| crystal | symmetry | functional | remark | energy of mixing from SnO2 and TiO2 in the Pa-3 structure [meV/atom] |
|---|---|---|---|---|
| TiSnO4 | P2_1/c, No. 14 | PW91 | doubtful: it includes the strain energy of another functional's geometry | 6.213 |